compound, system, method, remark, result
P63/mmc AuSn(0001) on C2/c GdNbO4(010), -, r²SCAN+rVV10 with HSE06 band edges, this method failed a lab check: a barrier's change between two metals on one substrate; 4f levels left out, n-type barrier height 1.07 eV; p-type barrier height 4.12 eV
Cl as an interstitial at the interface of GaAs on Ge(110), 1.46×10¹⁴ per cm², HSE06, -, ΔE_seg (bulk Ge → interface) -0.39 eV
purple plague (111) contact to 1L zirconium disulfide, -, r²SCAN+rVV10 with HSE06 band edges, "this method failed a lab check: a barrier's change between two contacts, against spectra", n-type barrier height 0.333 eV; p-type barrier height 1.653 eV
indium phosphide (110) [F-43m] on a zinc selenide (110) [F-43m] substrate, -, HSE06, -, valence band discontinuity ΔE_v (positive if higher in InP) 0.63 eV